[LDA] Y2AgO2 (I4/mmm, #139): density of states within about 0.2 eV of the Fermi level = 0.199 states/eV per atom
[PBEsol+SOC] Ru2Co2Ni (P2/m), -2% biaxial strain in the (001) plane: density of states within about 0.2 eV of the Fermi level = 1.288 states/eV per atom, largest spin moment on one atom = 1.720 μB, largest orbital moment on one atom, in size = 0.079 μB